Within r2SCAN+rVV10 shifted to the HSE06 gap, hexagonal CsTmS$_{2}$ (P6$_{3}$/mmc) (remark: 4f levels left out) is found to have a direct absorption edge (α = 1 μm⁻¹) of 3.85 eV, a calculated energy difference ΔE (absorption onset minus band gap) of 0.78 eV, a direct absorption edge (α = 10 μm⁻¹) of 3.99 eV, a 589 nm absorption coefficient due to k-conserving transitions of 0.00 per μm and an ideal solar conversion efficiency of a 0.5 micron thick PV cell without phonon-assisted absorption of 0.1 %.

Within r2SCAN shifted to the HSE06 gap, rhombohedral KBi$_{2}$SbO$_{6}$ (R3) is found to have a direct absorption edge (α = 1 μm⁻¹) of 4.03 eV, a calculated energy difference ΔE (absorption onset minus band gap) of 0.22 eV, a direct absorption edge (α = 10 μm⁻¹) of 4.05 eV, a 589 nm absorption coefficient due to k-conserving transitions of 0.00 per μm and an ideal solar conversion efficiency of a 0.5 micron thick PV cell without phonon-assisted absorption of 0.0 %.

rhombohedral CaNiSc$_{4}$O$_{8}$ (R3m) was studied in r2SCAN+U shifted to the HSE06 gap, where its direct absorption edge (α = 1 μm⁻¹) equals 5.43 eV, its calculated energy difference ΔE (absorption onset minus band gap) equals 0.11 eV, its direct absorption edge (α = 10 μm⁻¹) equals 5.48 eV, its 589 nm absorption coefficient due to k-conserving transitions equals 0.00 per μm and its ideal solar conversion efficiency of a 0.5 micron thick PV cell without phonon-assisted absorption equals 0.0 %.

NaAuS4O14 (P21/c) was studied in r2SCAN shifted to the HSE06 gap, where its direct absorption edge (α = 1 μm⁻¹) equals 3.73 eV, its calculated energy difference ΔE (absorption onset minus band gap) equals 0.05 eV, its direct absorption edge (α = 10 μm⁻¹) equals 3.97 eV, its 589 nm absorption coefficient due to k-conserving transitions equals 0.00 per μm and its ideal solar conversion efficiency of a 0.5 micron thick PV cell without phonon-assisted absorption equals 0.4 %.

Within r2SCAN+rVV10 shifted to the HSE06 gap, rhombohedral NaAg$_{2}$AsCl$_{6}$ (R3) is found to have a direct absorption edge (α = 1 μm⁻¹) of 4.19 eV, a calculated energy difference ΔE (absorption onset minus band gap) of 0.08 eV, a direct absorption edge (α = 10 μm⁻¹) of 4.30 eV, a 589 nm absorption coefficient due to k-conserving transitions of 0.00 per μm and an ideal solar conversion efficiency of a 0.5 micron thick PV cell without phonon-assisted absorption of 0.0 %.

rhombohedral Lu$_{6}$NpO$_{12}$ (R-3) was studied in r2SCAN shifted to the HSE06 gap, where its direct absorption edge (α = 1 μm⁻¹) equals 3.95 eV, its calculated energy difference ΔE (absorption onset minus band gap) equals 0.21 eV, its direct absorption edge (α = 10 μm⁻¹) equals 4.41 eV, its 589 nm absorption coefficient due to k-conserving transitions equals 0.00 per μm and its ideal solar conversion efficiency of a 0.5 micron thick PV cell without phonon-assisted absorption equals 0.1 %.

Within r2SCAN shifted to the HSE06 gap, orthorhombic PbMgF$_{4}$ (Cmc2$_{1}$) is found to have a direct absorption edge (α = 1 μm⁻¹) of 6.47 eV, a calculated energy difference ΔE (absorption onset minus band gap) of 0.11 eV, a direct absorption edge (α = 10 μm⁻¹) of 6.70 eV, a 589 nm absorption coefficient due to k-conserving transitions of 0.00 per μm and an ideal solar conversion efficiency of a 0.5 micron thick PV cell without phonon-assisted absorption of 0.0 %.

orthorhombic GdCrO$_{3}$ (Pnma) was studied in r2SCAN+U shifted to the HSE06 gap, where its direct absorption edge (α = 1 μm⁻¹) equals 4.65 eV, its calculated energy difference ΔE (absorption onset minus band gap) equals 0.25 eV, its direct absorption edge (α = 10 μm⁻¹) equals 5.22 eV, its 589 nm absorption coefficient due to k-conserving transitions equals 0.00 per μm and its ideal solar conversion efficiency of a 0.5 micron thick PV cell without phonon-assisted absorption equals 0.0 %.

Within r2SCAN shifted to the HSE06 gap, KCuCl2F (I4/mcm) is found to have a direct absorption edge (α = 1 μm⁻¹) of 3.46 eV, a calculated energy difference ΔE (absorption onset minus band gap) of 0.22 eV, a direct absorption edge (α = 10 μm⁻¹) of 3.63 eV, a 589 nm absorption coefficient due to k-conserving transitions of 0.00 per μm and an ideal solar conversion efficiency of a 0.5 micron thick PV cell without phonon-assisted absorption of 1.5 %.

triclinic C$_{24}$H$_{46}$Cl$_{2}$P$_{2}$Pd (P-1) was studied in r2SCAN+rVV10 shifted to the HSE06 gap, where its direct absorption edge (α = 1 μm⁻¹) equals 4.40 eV, its calculated energy difference ΔE (absorption onset minus band gap) equals 0.23 eV, its direct absorption edge (α = 10 μm⁻¹) equals 4.43 eV, its 589 nm absorption coefficient due to k-conserving transitions equals 0.00 per μm and its ideal solar conversion efficiency of a 0.5 micron thick PV cell without phonon-assisted absorption equals 0.0 %.

Within r2SCAN+rVV10 shifted to the HSE06 gap, triclinic KC$_{4}$O$_{3}$SF$_{9}$ (P-1) is found to have a direct absorption edge (α = 1 μm⁻¹) of 7.79 eV, a calculated energy difference ΔE (absorption onset minus band gap) of 0.20 eV, a direct absorption edge (α = 10 μm⁻¹) of 8.20 eV, a 589 nm absorption coefficient due to k-conserving transitions of 0.00 per μm and an ideal solar conversion efficiency of a 0.5 micron thick PV cell without phonon-assisted absorption of 0.0 %.

monoclinic Cs$_{3}$Rb$_{2}$I$_{5}$ (C2/m) was studied in r2SCAN shifted to the HSE06 gap with spin–orbit coupling, where its direct absorption edge (α = 1 μm⁻¹) equals 4.68 eV, its calculated energy difference ΔE (absorption onset minus band gap) equals 0.05 eV, its direct absorption edge (α = 10 μm⁻¹) equals 5.26 eV, its 589 nm absorption coefficient due to k-conserving transitions equals 0.00 per μm and its ideal solar conversion efficiency of a 0.5 micron thick PV cell without phonon-assisted absorption equals 0.0 %.

rhombohedral TlScGa$_{2}$Br$_{6}$ (R3) was studied in r2SCAN+rVV10 shifted to the HSE06 gap, where its direct absorption edge (α = 1 μm⁻¹) equals 3.12 eV, its calculated energy difference ΔE (absorption onset minus band gap) equals 0.18 eV, its direct absorption edge (α = 10 μm⁻¹) equals 3.46 eV, its 589 nm absorption coefficient due to k-conserving transitions equals 0.00 per μm and its ideal solar conversion efficiency of a 0.5 micron thick PV cell without phonon-assisted absorption equals 3.0 %.

Within r2SCAN shifted to the HSE06 gap, Cu2O(SO4) (C2/m) is found to have a direct absorption edge (α = 1 μm⁻¹) of 3.50 eV, a calculated energy difference ΔE (absorption onset minus band gap) of 0.01 eV, a direct absorption edge (α = 10 μm⁻¹) of 3.53 eV, a 589 nm absorption coefficient due to k-conserving transitions of 0.00 per μm and an ideal solar conversion efficiency of a 0.5 micron thick PV cell without phonon-assisted absorption of 1.3 %.

rhombohedral Sc$_{6}$SeO$_{12}$ (R-3) was studied in r2SCAN shifted to the HSE06 gap, where its direct absorption edge (α = 1 μm⁻¹) equals 4.56 eV, its calculated energy difference ΔE (absorption onset minus band gap) equals 0.01 eV, its direct absorption edge (α = 10 μm⁻¹) equals 5.09 eV, its 589 nm absorption coefficient due to k-conserving transitions equals 0.00 per μm and its ideal solar conversion efficiency of a 0.5 micron thick PV cell without phonon-assisted absorption equals 0.0 %.

Within r2SCAN+U+rVV10 shifted to the HSE06 gap, monoclinic KSrFeBr$_{5}$ (C2/c) is found to have a direct absorption edge (α = 1 μm⁻¹) of 3.92 eV, a calculated energy difference ΔE (absorption onset minus band gap) of 0.29 eV, a direct absorption edge (α = 10 μm⁻¹) of 5.97 eV, a 589 nm absorption coefficient due to k-conserving transitions of 0.00 per μm and an ideal solar conversion efficiency of a 0.5 micron thick PV cell without phonon-assisted absorption of 0.1 %.

Within r2SCAN+rVV10 shifted to the HSE06 gap, trigonal FrTl$_{3}$Cl$_{8}$ (P-3m1) is found to have a direct absorption edge (α = 1 μm⁻¹) of 3.13 eV, a calculated energy difference ΔE (absorption onset minus band gap) of 0.14 eV, a direct absorption edge (α = 10 μm⁻¹) of 3.51 eV, a 589 nm absorption coefficient due to k-conserving transitions of 0.00 per μm and an ideal solar conversion efficiency of a 0.5 micron thick PV cell without phonon-assisted absorption of 3.0 %.

Within r2SCAN+rVV10 shifted to the HSE06 gap, monoclinic Sr$_{2}$CaPbS$_{4}$ (P2/m) is found to have a direct absorption edge (α = 1 μm⁻¹) of 3.40 eV, a calculated energy difference ΔE (absorption onset minus band gap) of 0.33 eV, a direct absorption edge (α = 10 μm⁻¹) of 3.98 eV, a 589 nm absorption coefficient due to k-conserving transitions of 0.00 per μm and an ideal solar conversion efficiency of a 0.5 micron thick PV cell without phonon-assisted absorption of 1.6 %.

Within r2SCAN+rVV10 shifted to the HSE06 gap, orthorhombic C$_{3}$H$_{5}$N (Pnma) is found to have a direct absorption edge (α = 1 μm⁻¹) of 8.00 eV, a calculated energy difference ΔE (absorption onset minus band gap) of 0.34 eV, a direct absorption edge (α = 10 μm⁻¹) of 8.26 eV, a 589 nm absorption coefficient due to k-conserving transitions of 0.00 per μm and an ideal solar conversion efficiency of a 0.5 micron thick PV cell without phonon-assisted absorption of 0.0 %.

Within r2SCAN+rVV10 shifted to the HSE06 gap, monoclinic C$_{14}$H$_{16}$N$_{2}$O$_{6}$Zn (P2$_{1}$/c) is found to have a direct absorption edge (α = 1 μm⁻¹) of 4.91 eV, a calculated energy difference ΔE (absorption onset minus band gap) of 0.06 eV, a direct absorption edge (α = 10 μm⁻¹) of 5.30 eV, a 589 nm absorption coefficient due to k-conserving transitions of 0.00 per μm and an ideal solar conversion efficiency of a 0.5 micron thick PV cell without phonon-assisted absorption of 0.0 %.

Within r2SCAN+rVV10 shifted to the HSE06 gap, orthorhombic IF$_{7}$ (Aea2) is found to have a direct absorption edge (α = 1 μm⁻¹) of 4.86 eV, a calculated energy difference ΔE (absorption onset minus band gap) of 0.62 eV, a direct absorption edge (α = 10 μm⁻¹) of 5.58 eV, a 589 nm absorption coefficient due to k-conserving transitions of 0.00 per μm and an ideal solar conversion efficiency of a 0.5 micron thick PV cell without phonon-assisted absorption of 0.0 %.

triclinic C$_{10}$H$_{6}$N$_{2}$O$_{4}$ (P-1) was studied in r2SCAN+rVV10 shifted to the HSE06 gap, where its direct absorption edge (α = 1 μm⁻¹) equals 2.87 eV, its calculated energy difference ΔE (absorption onset minus band gap) equals 0.04 eV, its direct absorption edge (α = 10 μm⁻¹) equals 2.91 eV, its 589 nm absorption coefficient due to k-conserving transitions equals 0.00 per μm and its ideal solar conversion efficiency of a 0.5 micron thick PV cell without phonon-assisted absorption equals 6.1 %.

monoclinic XeF$_{3}$ (P2$_{1}$/c) was studied in r2SCAN shifted to the HSE06 gap with spin–orbit coupling, where its direct absorption edge (α = 1 μm⁻¹) equals 4.42 eV, its calculated energy difference ΔE (absorption onset minus band gap) equals 0.10 eV, its direct absorption edge (α = 10 μm⁻¹) equals 5.90 eV, its 589 nm absorption coefficient due to k-conserving transitions equals 0.00 per μm and its ideal solar conversion efficiency of a 0.5 micron thick PV cell without phonon-assisted absorption equals 0.0 %.

triclinic BiTiNbO$_{6}$ (P1) was studied in r2SCAN shifted to the HSE06 gap, where its direct absorption edge (α = 1 μm⁻¹) equals 3.94 eV, its calculated energy difference ΔE (absorption onset minus band gap) equals 0.21 eV, its direct absorption edge (α = 10 μm⁻¹) equals 4.28 eV, its 589 nm absorption coefficient due to k-conserving transitions equals 0.00 per μm and its ideal solar conversion efficiency of a 0.5 micron thick PV cell without phonon-assisted absorption equals 0.1 %.

Within r2SCAN+rVV10 shifted to the HSE06 gap, triclinic C$_{15}$H$_{12}$N$_{4}$O$_{4}$ (P-1) is found to have a direct absorption edge (α = 1 μm⁻¹) of 3.51 eV, a calculated energy difference ΔE (absorption onset minus band gap) of 0.08 eV, a direct absorption edge (α = 10 μm⁻¹) of 4.29 eV, a 589 nm absorption coefficient due to k-conserving transitions of 0.00 per μm and an ideal solar conversion efficiency of a 0.5 micron thick PV cell without phonon-assisted absorption of 1.1 %.

Within r2SCAN+rVV10 shifted to the HSE06 gap, RbSCl3 (P-1) is found to have a direct absorption edge (α = 1 μm⁻¹) of 3.80 eV, a calculated energy difference ΔE (absorption onset minus band gap) of 0.39 eV, a direct absorption edge (α = 10 μm⁻¹) of 4.72 eV, a 589 nm absorption coefficient due to k-conserving transitions of 0.00 per μm and an ideal solar conversion efficiency of a 0.5 micron thick PV cell without phonon-assisted absorption of 0.6 %.

Within r2SCAN+rVV10 shifted to the HSE06 gap, triclinic C$_{30}$H$_{48}$O$_{2}$ (P-1) is found to have a direct absorption edge (α = 1 μm⁻¹) of 3.85 eV, a calculated energy difference ΔE (absorption onset minus band gap) of 0.01 eV, a direct absorption edge (α = 10 μm⁻¹) of 3.86 eV, a 589 nm absorption coefficient due to k-conserving transitions of 0.00 per μm and an ideal solar conversion efficiency of a 0.5 micron thick PV cell without phonon-assisted absorption of 0.2 %.

Within r2SCAN shifted to the HSE06 gap, monoclinic CaMg$_{2}$Al$_{2}$N$_{4}$ (Cm) is found to have a direct absorption edge (α = 1 μm⁻¹) of 3.87 eV, a calculated energy difference ΔE (absorption onset minus band gap) of 0.46 eV, a direct absorption edge (α = 10 μm⁻¹) of 4.55 eV, a 589 nm absorption coefficient due to k-conserving transitions of 0.00 per μm and an ideal solar conversion efficiency of a 0.5 micron thick PV cell without phonon-assisted absorption of 0.5 %.

tetragonal SrThNb$_{2}$O$_{8}$ (I-4) was studied in r2SCAN shifted to the HSE06 gap, where its direct absorption edge (α = 1 μm⁻¹) equals 5.74 eV, its calculated energy difference ΔE (absorption onset minus band gap) equals 0.13 eV, its direct absorption edge (α = 10 μm⁻¹) equals 5.84 eV, its 589 nm absorption coefficient due to k-conserving transitions equals 0.00 per μm and its ideal solar conversion efficiency of a 0.5 micron thick PV cell without phonon-assisted absorption equals 0.0 %.

tinaksite (K$_{2}$NaCa$_{2}$TiSi$_{7}$O$_{19}$(OH)) was studied in r2SCAN shifted to the HSE06 gap, where its direct absorption edge (α = 1 μm⁻¹) equals 5.36 eV, its calculated energy difference ΔE (absorption onset minus band gap) equals 0.00 eV, its direct absorption edge (α = 10 μm⁻¹) equals 5.39 eV, its 589 nm absorption coefficient due to k-conserving transitions equals 0.00 per μm and its ideal solar conversion efficiency of a 0.5 micron thick PV cell without phonon-assisted absorption equals 0.0 %.

Within r2SCAN shifted to the HSE06 gap, Li2Y2US6 (C2/m) is found to have a direct absorption edge (α = 1 μm⁻¹) of 2.76 eV, a calculated energy difference ΔE (absorption onset minus band gap) of 0.04 eV, a direct absorption edge (α = 10 μm⁻¹) of 4.36 eV, a 589 nm absorption coefficient due to k-conserving transitions of 0.00 per μm and an ideal solar conversion efficiency of a 0.5 micron thick PV cell without phonon-assisted absorption of 5.2 %.

Within r2SCAN+U shifted to the HSE06 gap, monoclinic NaCe$_{2}$TaO$_{6}$ (P2$_{1}$/c) is found to have a direct absorption edge (α = 1 μm⁻¹) of 3.85 eV, a calculated energy difference ΔE (absorption onset minus band gap) of 0.32 eV, a direct absorption edge (α = 10 μm⁻¹) of 6.69 eV, a 589 nm absorption coefficient due to k-conserving transitions of 0.00 per μm and an ideal solar conversion efficiency of a 0.5 micron thick PV cell without phonon-assisted absorption of 0.4 %.